First-principles data

- La2S2Te [Immm]: PET-OMat-S (machine-learned potential) ΔEf -1.99 eV per atom
- LaFI2 [R3m]: SCAN+rVV10 harmonic average of the effective mass of holes over crystal directions 0.750 m_0
- Fe2Co2Cu5Au3 [Cm], -1.5% biaxial strain in the (001) plane, other dimensions held: HSE12s computed band gap 0.00 eV
- FeNi5 [Cmmm], +4.5% uniaxial strain along [001]: PBEsol net spin moment 0.96 μB per atom
- HfZrSi4C6 [Cm]: M06-SX computed Eg^dir 1.309 eV
- MgPb4S3Se2 [R3m]: HSE06 ΔEf -0.61 eV per atom
- FeRhNi4 [Amm2]: PET-OMat-S (machine-learned potential) volume per atom 11.6 Å^3/atom
- TaNb4Ru5 [P2/m], +2.4% uniaxial strain along [001], other dimensions held: r²SCAN (remark: doubtful) energy difference ΔE with respect to the unstrained lattice 9.362 meV per atom
- Y4AlS3 [I4/mmm], on the lattice of Y4InS3: HSE06 N(E) within ~0.2 eV of EF 0.226 states/eV per atom, Voigt–Reuss–Hill shear modulus 48.23 GPa, E_Hill 117.4 GPa, elastic constant C11 162.7 GPa, elastic constant C12 20.68 GPa, elastic constant C13 20.51 GPa
- Lu2BiO2 [I4/mmm], at 8 GPa: HSE06 computed band gap 0.00 eV; vs experiment: Lu2BiO2 (ThCr2Si2 type, I4/mmm) at ambient pressure: band gap 0 eV (a metal, no gap)
- TiRuAl2 [F-43m], +2.25% biaxial strain in the (111) plane, other dimensions held: QSGW computed Eg^dir 0.715 eV
- ZrTi3B2 [P-1], +0.75% biaxial strain in the (100) plane: r²SCAN volume per atom 14.1 Å^3/atom